Calculated properties

Calculations on In_Sn (site 2 of 3) in ZrMn6Sn6 [#191] (1-in-18 replacement) with MACE-MPA-0 (machine-learned potential) yield a substitution energy of 0.38 eV.
With HSE06 hybrid DFT, we obtain for Zn_Au (11-fold site) in MgAu7Al2 [#69] (1-in-21 replacement) (remark: doubtful: it includes the strain energy of another functional's geometry) a substitution energy of 0.27 eV.